Compound & Space group & Case & Theory & Remark & Enthalpy of formation [eV/atom] \\
\hline
La2AlGaO6 & P4/mmm, No. 123 & periodic 2/2 multilayer & PBE+D3(BJ) & doubtful: it includes the strain energy of another functional's geometry & -3.0 \\